Calculated properties

Within r2SCAN+rVV10, SrCl$_2$·6H$_2$O [No. 150] is found to have a root mean square atomic displacement (Cl, ∥ c, 298 K) of 0.172 Å and a root mean square atomic displacement (Cl, ⊥ c, 298 K) of 0.144 Å. Y$_2$FeRuSi$_2$ [No. 115] was studied in r2SCAN+SOC, where its magnetic anisotropy constant K equals 0.11 MJ/m³ and its magneto-crystalline anisotropy energy E$_{MCA}$ equals 0.077 meV per magnetic atom. Within r2SCAN+rVV10 with HSE06 band edges, an O-on-As antisite ($\mathrm{O_{As}}$) in Sr$_4$As$_2$O [No. 139] (in the growth that favours it most) is found to have a defect formation energy ΔH$_D$,q (q = +1, E$_F$ = E$_V$) of 0.62 eV. LuAu$_2$ [No. 139] was studied in DFT-r2SCAN, where its Au-site V$_{zz}$ equals -13.6 ×10²¹ V/m² and its asymmetry parameter η of the Au EFG tensor equals 0.00.